Simulation summary

revPBE+D3(BJ) run on In2SeS in Cm, #8, two-dimensional structure, layer number N = 1 (remark: doubtful: it includes the strain energy of another functional's geometry) finished: formation energy = -0.5 eV/atom
PET-OMAD-S (machine-learned potential) run on Ru in Fm-3m finished: shear modulus (Hill average) = 204.7 GPa, Young's modulus (Hill average) = 508.0 GPa, elastic constant C11 = 545.4 GPa, elastic constant C12 = 217.6 GPa, elastic constant C44 = 237.5 GPa, Poisson's ratio (Hill average) = 0.241 [measured: Ru (P63/mmc): Young's modulus 413.7 GPa (annealed); Ru (hcp, P63/mmc): shear modulus 173 GPa (298 K, annealed), Poisson's ratio 0.25 (298 K, annealed)]
PBE run on omega-Zr, neutral C in an interstitial position (C(i)), 36-atom supercell, referenced to the pure elements finished: formation energy = -1.6 eV
PW91 run on SnAg3 (100) in Pmmn, #59, 7.2 Å thin film finished: density of states within about 0.2 eV of the Fermi level = 0.320 states/eV per atom